Calculated properties

| Formula | Symmetry | Case | Method | Remark | σ_true at first loss of stability (by phonon softening) [GPa] | Critical engineering tensile strain ε_c for the first lattice instability [%] |
|---|---|---|---|---|---|---|
| CaF2 | Fm-3m | fluorite-type structure, in tension along [110], other stresses relaxed | DFT (r2SCAN) | not checked against measurements; approximate; only a few wavevectors were tested | 9.24 | 11.4 |